First-principles data

crystal & symmetry & system & functional & longitudinal stress in uniaxial tension (+) or compression (−) [GPa] \\
\hline
CoNiAgCu & Pmm2 & +0.5% strain applied along the [001] axis & r2SCAN meta-GGA & 0.800 \\